DFT results

Compound, Space group, System, Theory, Calculated min. direct gap [eV]
laurionite-type HPbOI, -, "(010)-oriented surface, 10.4 Å slab", r²SCAN+rVV10, 3.318
Cd2HgO3, "R-3m, No. 166", "(10-10)-oriented surface, 5.9 Å slab", HSE06, 1.047